DFT results

Task: estimate the r²SCAN result for Ni on Pt's site at the top of the slip by 1/6[11-2] on (111) in Pt (Fm-3m) (remark: this method probably overstates the magnetism).
Answer: magnetic moment of Ni at the site nearest the fault plane 1.25 μ_B and magnetic moment of the nickel atom at a site remote from the fault plane 1.24 μ_B